Relaxed structures from a DFT study of octafluorocyclobutane adsorbed on fluorinated rutile SnO2(110), with 4.7 terminal F and 4.7 bridging F per nm²

They can include metastable forms and reference structures, such as a clean host or a free molecule. Learned potentials proposed many of the starting structures, and made any amorphous part.

A slab (C4F32O84Sn48), relaxed in r2SCAN+rVV10 with the first 78 atoms held:
168
Lattice="11.7086 0 0 4.0184 10.9974 0 0 0 35" pbc="T T F"
F 2.622 1.834 5.001
F 5.241 3.667 5.001
F 7.865 5.499 5.001
F 10.487 7.33 5.001
F 13.108 9.16 5.001
F 4.019 10.996 5
F 7.162 0.92 5.77
F 9.783 2.751 5.77
F 12.404 4.586 5.769
F 3.317 6.419 5.77
F 5.939 8.251 5.77
F 8.559 10.085 5.769
Sn 11.705 0.003 6.897
Sn 2.618 1.837 6.897
Sn 5.239 3.67 6.898
Sn 7.86 5.502 6.898
Sn 10.481 7.336 6.897
Sn 13.102 9.168 6.897
O 9.626 0.186 7.003
O 4.697 1.655 7.011
O 12.247 2.019 7.004
O 7.318 3.487 7.01
O 3.159 3.853 7.006
O 9.939 5.321 7.011
O 5.781 5.686 7.006
O 12.559 7.154 7.012
O 8.402 7.519 7.005
O 3.473 8.987 7.01
O 11.023 9.352 7.005
O 6.094 10.82 7.011
Sn 5.851 0.004 7.1
Sn 8.472 1.837 7.101
Sn 11.093 3.67 7.098
Sn 13.714 5.503 7.1
Sn 4.627 7.336 7.1
Sn 7.248 9.169 7.099
O 7.161 0.921 8.353
O 9.782 2.755 8.352
O 12.402 4.587 8.352
O 3.316 6.42 8.352
O 5.937 8.254 8.352
O 8.558 10.087 8.352
O 11.704 0.006 8.982
O 2.617 1.838 8.983
O 5.239 3.671 8.984
O 7.86 5.503 8.984
O 10.481 7.336 8.983
O 13.102 9.17 8.983
Sn 1.308 0.92 10.277
Sn 3.929 2.753 10.277
Sn 6.55 4.586 10.278
Sn 9.171 6.419 10.278
Sn 11.792 8.252 10.277
Sn 14.413 10.085 10.277
O 9.217 0.771 10.363
Sn 7.162 0.921 10.416
O 5.106 1.071 10.364
O 11.839 2.604 10.364
Sn 9.783 2.753 10.415
O 7.727 2.903 10.363
O 2.751 4.437 10.364
Sn 12.404 4.586 10.414
O 10.348 4.736 10.364
O 5.373 6.27 10.362
Sn 3.317 6.42 10.415
O 12.969 6.569 10.362
O 7.994 8.103 10.363
Sn 5.938 8.252 10.415
O 3.882 8.402 10.363
O 10.614 9.936 10.362
Sn 8.559 10.085 10.415
O 6.503 10.235 10.362
O 11.706 0.004 11.594
O 2.618 1.837 11.595
O 5.239 3.671 11.595
O 7.86 5.504 11.595
O 10.482 7.336 11.595
O 13.102 9.169 11.594
O 7.163 0.919 12.454
O 9.784 2.752 12.454
O 12.405 4.584 12.453
O 3.318 6.418 12.453
O 5.94 8.251 12.454
O 8.56 10.084 12.454
Sn 11.705 0.004 13.632
Sn 2.618 1.837 13.632
Sn 5.239 3.67 13.632
Sn 7.861 5.503 13.633
Sn 10.482 7.336 13.632
Sn 13.103 9.168 13.633
O 9.65 0.154 13.687
O 4.674 1.688 13.682
O 12.27 1.987 13.69
O 7.295 3.521 13.682
O 3.183 3.82 13.688
O 9.916 5.354 13.681
O 5.805 5.653 13.688
O 12.538 7.186 13.68
O 8.425 7.486 13.69
O 3.45 9.019 13.679
O 11.046 9.318 13.688
O 6.07 10.852 13.681
Sn 5.851 0.004 13.772
Sn 8.472 1.838 13.772
Sn 11.093 3.671 13.771
Sn 13.714 5.503 13.77
Sn 4.627 7.336 13.77
Sn 7.247 9.169 13.772
O 7.16 0.924 15.065
O 9.78 2.76 15.065
O 12.399 4.595 15.066
O 3.313 6.425 15.064
O 5.931 8.26 15.066
O 8.554 10.091 15.065
O 2.622 1.829 15.695
O 5.242 3.665 15.695
O 7.866 5.496 15.695
O 10.489 7.327 15.695
O 13.11 9.159 15.694
O 4.02 10.991 15.696
Sn 1.307 0.92 16.946
Sn 3.93 2.751 16.946
Sn 6.551 4.584 16.947
Sn 9.171 6.419 16.947
Sn 11.791 8.252 16.948
O 9.243 0.742 17.028
O 5.084 1.103 17.049
O 11.862 2.571 17.032
O 2.773 4.4 17.022
O 5.4 6.237 17.022
O 8.017 8.07 17.031
O 10.633 9.901 17.027
Sn 14.414 10.085 16.951
O 7.704 2.934 17.05
O 10.328 4.77 17.053
Sn 3.322 6.411 17.148
O 12.954 6.604 17.066
O 3.854 8.428 17.068
O 6.478 10.265 17.053
Sn 7.164 0.916 17.152
Sn 9.784 2.753 17.151
Sn 12.405 4.585 17.152
Sn 5.939 8.25 17.153
Sn 8.558 10.084 17.151
F 11.704 0.012 18.277
F 2.616 1.84 18.277
F 5.236 3.674 18.276
F 7.858 5.506 18.277
F 10.475 7.34 18.276
F 13.063 9.221 18.26
F 7.173 0.903 19.049
F 9.792 2.745 19.049
F 3.392 6.309 19.047
F 8.563 10.076 19.049
F 12.426 4.557 19.05
F 5.963 8.22 19.051
F 12.688 7.334 20.125
F 3.264 8.84 20.082
C 13.446 7.24 21.237
C 14.635 8.274 21.248
F 13.759 5.978 21.478
F 13.229 10.207 21.512
F 4.01 7.776 21.846
C 13.794 9.2 22.196
F 11.496 8.319 22.287
C 12.786 8.022 22.43
F 14.421 9.666 23.273
F 12.995 7.41 23.602

A slab (C4F32O84Sn48), relaxed in r2SCAN+rVV10 with the first 78 atoms held:
168
Lattice="11.7086 0 0 4.0184 10.9974 0 0 0 35" pbc="T T F"
F 2.622 1.834 5.001
F 5.241 3.667 5.001
F 7.865 5.499 5.001
F 10.487 7.33 5.001
F 13.108 9.16 5.001
F 4.019 10.996 5
F 7.162 0.92 5.77
F 9.783 2.751 5.77
F 12.404 4.586 5.769
F 3.317 6.419 5.77
F 5.939 8.251 5.77
F 8.559 10.085 5.769
Sn 11.705 0.003 6.897
Sn 2.618 1.837 6.897
Sn 5.239 3.67 6.898
Sn 7.86 5.502 6.898
Sn 10.481 7.336 6.897
Sn 13.102 9.168 6.897
O 9.626 0.186 7.003
O 4.697 1.655 7.011
O 12.247 2.019 7.004
O 7.318 3.487 7.01
O 3.159 3.853 7.006
O 9.939 5.321 7.011
O 5.781 5.686 7.006
O 12.559 7.154 7.012
O 8.402 7.519 7.005
O 3.473 8.987 7.01
O 11.023 9.352 7.005
O 6.094 10.82 7.011
Sn 5.851 0.004 7.1
Sn 8.472 1.837 7.101
Sn 11.093 3.67 7.098
Sn 13.714 5.503 7.1
Sn 4.627 7.336 7.1
Sn 7.248 9.169 7.099
O 7.161 0.921 8.353
O 9.782 2.755 8.352
O 12.402 4.587 8.352
O 3.316 6.42 8.352
O 5.937 8.254 8.352
O 8.558 10.087 8.352
O 11.704 0.006 8.982
O 2.617 1.838 8.983
O 5.239 3.671 8.984
O 7.86 5.503 8.984
O 10.481 7.336 8.983
O 13.102 9.17 8.983
Sn 1.308 0.92 10.277
Sn 3.929 2.753 10.277
Sn 6.55 4.586 10.278
Sn 9.171 6.419 10.278
Sn 11.792 8.252 10.277
Sn 14.413 10.085 10.277
O 9.217 0.771 10.363
Sn 7.162 0.921 10.416
O 5.106 1.071 10.364
O 11.839 2.604 10.364
Sn 9.783 2.753 10.415
O 7.727 2.903 10.363
O 2.751 4.437 10.364
Sn 12.404 4.586 10.414
O 10.348 4.736 10.364
O 5.373 6.27 10.362
Sn 3.317 6.42 10.415
O 12.969 6.569 10.362
O 7.994 8.103 10.363
Sn 5.938 8.252 10.415
O 3.882 8.402 10.363
O 10.614 9.936 10.362
Sn 8.559 10.085 10.415
O 6.503 10.235 10.362
O 11.706 0.004 11.594
O 2.618 1.837 11.595
O 5.239 3.671 11.595
O 7.86 5.504 11.595
O 10.482 7.336 11.595
O 13.102 9.169 11.594
O 7.164 0.917 12.454
O 9.785 2.75 12.454
O 12.406 4.583 12.453
O 3.318 6.417 12.453
O 5.94 8.25 12.454
O 8.561 10.083 12.454
Sn 11.707 0.003 13.632
Sn 2.619 1.836 13.632
Sn 5.241 3.669 13.632
Sn 7.862 5.501 13.633
Sn 10.483 7.334 13.633
Sn 13.104 9.167 13.632
O 9.65 0.152 13.688
O 4.675 1.687 13.68
O 12.272 1.985 13.688
O 7.296 3.519 13.679
O 3.184 3.818 13.69
O 9.918 5.352 13.679
O 5.805 5.651 13.689
O 12.538 7.185 13.68
O 8.427 7.484 13.688
O 3.451 9.018 13.68
O 11.047 9.317 13.691
O 6.072 10.851 13.681
Sn 5.852 0.004 13.772
Sn 8.473 1.836 13.772
Sn 11.094 3.669 13.771
Sn 13.715 5.502 13.771
Sn 4.628 7.335 13.771
Sn 7.25 9.168 13.772
O 7.158 0.928 15.067
O 9.78 2.758 15.066
O 12.398 4.592 15.066
O 3.312 6.424 15.064
O 5.936 8.255 15.065
O 8.557 10.091 15.065
O 2.627 1.827 15.694
O 5.25 3.657 15.695
O 7.87 5.489 15.694
O 10.489 7.322 15.696
O 13.11 9.158 15.694
O 4.021 10.994 15.694
Sn 1.311 0.915 16.946
Sn 3.931 2.75 16.947
Sn 6.551 4.583 16.948
Sn 11.795 8.249 16.946
Sn 14.417 10.08 16.946
O 9.242 0.731 17.022
O 11.868 2.568 17.021
O 2.777 4.401 17.029
O 5.392 6.233 17.025
Sn 9.174 6.417 16.951
O 8.022 8.071 17.026
O 10.641 9.9 17.031
O 5.088 1.101 17.055
O 7.715 2.935 17.07
O 10.322 4.759 17.07
O 12.947 6.596 17.054
O 3.863 8.431 17.05
O 6.482 10.263 17.051
Sn 7.166 0.916 17.153
Sn 9.791 2.742 17.151
Sn 12.407 4.581 17.152
Sn 3.318 6.415 17.151
Sn 5.943 8.244 17.151
Sn 8.562 10.082 17.151
F 11.705 0.005 18.275
F 2.618 1.837 18.276
F 5.233 3.672 18.275
F 7.821 5.556 18.258
F 10.483 7.343 18.276
F 13.103 9.168 18.276
F 3.326 6.405 19.048
F 5.955 8.228 19.049
F 8.571 10.07 19.049
F 7.187 0.885 19.051
F 9.864 2.638 19.05
F 12.434 4.548 19.05
F 7.464 3.66 20.092
F 9.746 5.195 20.063
C 8.175 3.647 21.237
C 9.335 4.714 21.242
F 7.84 6.595 21.259
F 8.509 2.409 21.56
F 10.382 4.291 21.952
F 6.146 4.712 22.143
C 8.411 5.681 22.061
C 7.441 4.483 22.348
F 8.958 6.271 23.119
F 7.636 3.966 23.568
